gas-phase dissociation Ti(OMe)4(OH2) → Ti(OMe)4 + H2O by ωB97M-V//ωB97X-D3(BJ) (remark: not checked against measurements) → bond dissociation energy at 0 K 0.34 eV
clean (0001) surface of ruthenium, reaction [C2H5O]* + Hf(NEtMe)4 → NEtMe* + [C2H5O]Hf(NEtMe)3 (Hf(NEtMe)4 = tetrakis(ethylmethylamido)hafnium) at a full inhibitor layer of ethanol (bound by EtOH → C2H5O* + ½ H2; 5.7 per nm²), lateral cell area: 1.57 nm² by r2SCAN+rVV10 (remark: not checked against measurements; an unconfirmed saddle) → apparent barrier (transition state vs. separated reactants) 1.48 eV, ΔE‡ (from the adsorbed state) 2.19 eV
amorphous In-Ga-Zn oxide (In:Ga:Zn = 1:1:2), O atom (bonded to 1 Ga and 2 Zn; 3.25 Å from the defect) at an O vacancy (charge 0; the missing O was bonded to 1 Ga and 2 Zn; nearest metals Ga at 1.5 Å, Zn at 1.6 Å, Zn at 2.0 Å, Zn at 3.5 Å and Zn at 3.6 Å) by HSE06 on r2SCAN geometries (remark: such values missed their lab check; a learned potential made the glass; the sign means little, as η is near 1) → electric quadrupole coupling constant C_Q of the O-17 nucleus 4.72 MHz
the gas-phase reaction SiI3OCH(CH3)2 → SiI2OCH(CH3)2 + I by a collision-limit estimate on ωB97M(2)//PBE0-D3(BJ) with Lindemann falloff (remark: not checked against measurements) → common logarithm of an upper bound to k in s⁻¹ at 300 °C, N$_{2}$ bath gas at 100 Pa -9.5
orthorhombic ZrO$_{2}$ (space group Pbca, antipolar), in-plane cell vectors of the polar phase's (001) plane scaled by -1% biaxial strain, own orientation of lowest energy by r2SCAN+rVV10 (remark: not checked against measurements) → calculated band gap E$_{g}$ 4.37 eV
amorphous indium gallium oxide (3:1 In:Ga) with one O replaced by N, oxygen position formerly bound to one gallium (1.82 Å) and two indium atoms (2.23, 2.24 Å) by DFT-HSE06 (remark: a learned potential made the glass; not checked against measurements, and a related check on crystals missed; one site in one model) → transition level ε(1+/1-) measured from the VBM 1.79 eV
TiAl thermal ALD (Ti(CH$_{3}$)Cl$_{3}$ → Al(C$_{2}$H$_{5}$)$_{3}$) on Al-terminated gamma-TiAl(110), doses: 10 Pa for 2 s then 100 Pa for 10 s, with 5 s purges by a mean-field microkinetic model on RPBE//rev-vdW-DF2 (worse than guessing on published processes) (remark: this model missed its lab check; growth from the precursor alone may be false; the model has no sink for the precursor's carbon, so any that stays limits growth; saturation is unsure, as dense layers rebuild the surface; self-limited growth, off the film's composition, with solid TiC favoured; the precursor alone deposits more if its residues can form a compound) → net number of Al atoms deposited per unit area per cycle at 300 °C 0.23 atoms/nm², net number of Ti atoms deposited per unit area per cycle at 300 °C 0.57 atoms/nm², net number of Al atoms deposited per unit area per cycle at 400 °C 0.53 atoms/nm², net number of Ti atoms deposited per unit area per cycle at 400 °C 1.6 atoms/nm²
Al$_{0.67}$Sc$_{0.33}$N in the zinc blende structure with beryllium occupying 12.5% of the cation sites and compensating vacancies at 4.17% of the nitrogen sites, stress-free, Al$_{26}$Sc$_{16}$Be$_{6}$N$_{46}$ SQS supercell, one configuration by r2SCAN+rVV10 → cell volume per cation 22.86 Å^3
one Ti atom replacing one Si atom 3.1 Å under the Si-terminated (111) face of TiSi$_{2}$ in the C54 structure, a < b < c setting by rev-vdW-DF2 (remark: the clean surface is partly reconstructed) → height of Ti relative to the top atomic plane of the clean surface -3.05 angstrom, Ti offset from the lattice site 0.14 angstrom, d$_{min}$(Ti–Si) 2.62 angstrom, interatomic distance between Ti and the closest other Ti 2.68 angstrom, net Bader charge of Ti 0.92 e, maximum host-atom displacement Δr$_{max}$ 0.22 angstrom
La:Hf$_{0.5}$Zr$_{0.5}$O$_{2}$ in the antipolar Pbca phase, 6.25 cation% La, with compensating V_O on 1.56% of O sites, epitaxially strained to the (001) plane of the polar phase at +3% biaxial strain, in its own lowest-energy orientation, single Hf$_{15}$Zr$_{15}$La$_{2}$O$_{63}$ SQS by r2SCAN+rVV10 → average effective coordination number of La 6.4, mean bond distance of La to its bonded neighbours 2.410 angstrom, average effective coordination number of Hf 6.7, mean bond distance of Hf to its bonded neighbours 2.153 angstrom, average effective coordination number of Zr 6.6, mean bond distance of Zr to its bonded neighbours 2.164 angstrom
[Co(CHO$_{2}$)(H$_{2}$O)$_{5}$]⁺(aq), octahedral, quartet, ligand bound by 1 carboxyl O; ligand, in any protonation state: formate by B3LYP-D4/C-PCM with no outer waters → highest ν$_{harm}$ 3827 cm^-1
non-crystalline In–Ga–Zn oxide with [In]:[Ga]:[Zn] = 1:2:1, O atom (bonded to 3 In and 1 Zn; 3.90 Å from the defect) at interstitial H (charge -1; as a hydroxyl; nearest metals In at 2.5 Å, In at 2.6 Å, In at 2.6 Å, Ga at 2.9 Å and In at 3.0 Å) by DFT-r2SCAN (remark: not checked against measurements; a learned potential made the glass; it may ionize in a larger cell; metals trap two of the electrons, and in HSE06 such forms are almost never as stable as charge +1; includes a lasting rearrangement of the glass; without the cell's charged background, about 0.2 eV higher per unit of positive charge; with the core hole its sign may differ) → O 1s binding energy shift in the initial-state approximation, relative to the O mean in the pristine film 0.62 eV, O 1s BE shift (initial state only, same atom, defective minus pristine) 0.40 eV
SiH$_{3}$SiHSiH$_{3}$* → SiH$_{3}$SiH* + SiH$_{3}$* on Si-terminated CoSi$_{2}$(111) by rev-vdW-DF2 (remark: not checked against measurements; a bond is so stretched that an adsorbate may be little more than its pieces) → energy of reaction with all species adsorbed separately -0.28 eV
an isolated pair of neutral Na and Au atoms, lowest electronic state found, relative to the separate atoms by scalar-relativistic Hartree-Fock (remark: not checked against measurements) → interaction energy ΔE$_{int}$ at 1.2 Å 45.55 eV, interaction energy ΔE$_{int}$ at 1.3 Å 30.02 eV, interaction energy ΔE$_{int}$ at 1.4 Å 19.92 eV, interaction energy ΔE$_{int}$ at 1.5 Å 13.12 eV, interaction energy ΔE$_{int}$ at 1.6 Å 8.543 eV, interaction energy ΔE$_{int}$ at 1.8 Å 3.357 eV
Si-rich hydrogenated amorphous silicon nitride (a-SiN:H, 13 at.% H, Si$_{52}$N$_{56}$H$_{16}$ supercell), reaction Si-H + HF → Si-F + H2 of one molecule with one Si-H bond, at one 1.47 Å bond picked as typical, with the attacked Si bonded to 1 H and 3 N, and the leaving H to 1 Si, with the molecule beside it, before it reacts by r2SCAN+rVV10 (remark: the glass is a bond-switching model) → net atomic charge on the attacked Si (Bader) 3.04 e, partial charge (Bader) on the leaving H -0.68 e, Bader effective charge of the F atom originating from the molecule -0.80 e, transferred-H Bader charge 0.70 e
Cl/Si(001)-(2×1), band of the Ge-Cl stretch of Cl bonded to Ge (one mode per cell) at the reacting site before the step SiCl2(g) + Cl* → SiCl3* (at a surface Ge atom next to Ge), lateral cell size 2.4 nm² by rev-vdW-DF2 → ⟨d⟩ of the stretching bonds 2.179 angstrom
SiBr4 adsorbed on Mo/Si-terminated tetragonal MoSi2(110) by rev-vdW-DF2 → ΔZPVE on adsorption -0.01 eV, Bader charge on the adsorbate (net) -0.82 e, ΔΦ upon adsorption (1 adsorbate per 1.25 nm²) 0.62 eV, highest adsorbate normal-mode frequency (harmonic approximation) 398 cm^-1
Mo$_{2}$N (I4$_{1}$/amd), freestanding 0.75 nm thick membrane with (101) surface orientation, made, 12 atomic layers, Mo termination on both faces, as-cut d$_{12}$ = 0.94 Å to the mixed Mo/N subsurface layer by PBEsol on rescaled r2SCAN geometries → Fermi-level DOS per atom 0.700 states/(eV atom)
MgO(100)-supported Mo_6 cluster (bare support), most stable cluster geometry obtained, surface reaction not included by DFT-PBEsol (remark: the same calculation in r2SCAN+rVV10 missed its lab check; the program warned about an electronic state) → adatom detachment energy (one atom, final state an isolated adatom) 5.05 eV
the reaction CH2CCH2* → CH2CCH* + H* on Mo(111) by harmonic transition-state theory on r2SCAN+rVV10//rev-vdW-DF2 (remark: the same calculation in rev-vdW-DF2 missed its lab check on barriers) → log10 of the forward rate coefficient in s⁻¹ at 200 °C 11.8, log10 of the forward rate coefficient in s⁻¹ at 300 °C 12.0, log10 of the forward rate coefficient in s⁻¹ at 400 °C 12.1, log10(k$_{rev}$/s⁻¹) at 300 °C, per site at unit coverages 3.0, base-10 logarithm of the reactive sticking coefficient at 300 °C 0.0
AlH$_{2}$(Me-amd) on Al/Sc-terminated Al$_{3}$Sc(111), Me-amd: N,N'-dimethylacetamidinate by r2SCAN+rVV10//rev-vdW-DF2 (remark: the same calculation in rev-vdW-DF2 missed its lab check; some starts fell apart, so it may be short-lived) → surface binding energy of the adsorbate, E$_{b}$ (negative if bound) -1.56 eV, formation energy ΔE$_{f}$ with respect to solid aluminum and gaseous CH$_{4}$, NH$_{3}$ and H$_{2}$ 3.19 eV
NbLiO$_{3}$ (R3c), LiNbO$_{3}$ prototype, fully relaxed shear in the (01$\bar{1}$2)[0$\bar{1}$11] slip system by DFT-r2SCAN (remark: on a coarse k-mesh that may miss the band edges) → band-gap energy at the highest point of the r2SCAN stress–strain curve 3.78 eV
B-doped layered hexagonal Al$_{0.67}$Sc$_{0.33}$N (16.7% of cation sites, layers held flat), ε$_{xx}$ = ε$_{yy}$ = -1% referred to the wurtzite phase's (0001) plane, one SQS realization, Al$_{24}$Sc$_{16}$B$_{8}$N$_{48}$ by r2SCAN+rVV10 (remark: not checked against measurements) → energy referenced to the wurtzite film 233.8 meV per formula unit
Cl occupying Al sites at the coincidence-lattice interface of Al$_{3}$Sc(111) against N-terminated TaN(0001) (WC structure), area per solute 0.87 nm², supercell with 1:4 surface cells, rotation angle 0°, in-plane strains in TaN of -1.6% and -1.6% by DFT-r2SCAN (remark: this method missed its lab check; an idealized interface, with no sites tried inside the TaN; the fracture surfaces are metastable; the conductor would break within itself first) → ΔW$_{sep}$ per solute atom (Rice-Wang), solute on the Al$_{3}$Sc fracture surface, negative for embrittlement -2.31 eV, ΔW$_{sep}$ (solute on the Al$_{3}$Sc fracture surface) -0.43 J m-2